## amorphous SiO2 with 4.1 OH per nm², band of the O-C stretch of CH3 bonded to O (mixed with the Si-O stretch of O bonded to Hf and Si; 2 modes per cell) at the reacting site after the step O-H* + O-Hf(OMe)3* → (O)2Hf(OMe)2* + MeOH (earlier: Hf(OMe)4 monomer binds at O-H and loses OMe as MeOH), 1.5 nm² cell
r2SCAN+rVV10 results
remark: such values missed their lab check in r2SCAN+rVV10; one small patch, and a learned potential made the glass; the product may have lower forms
ν̃_harm of the band's lowest-wavenumber component: 1095 cm^-1
harmonic wavenumber of the highest mode in the band: 1129 cm^-1
harmonic IR band position for out-of-plane polarization: 1118 cm^-1
harmonic wavenumber for an electric field parallel to the surface: 1099 cm^-1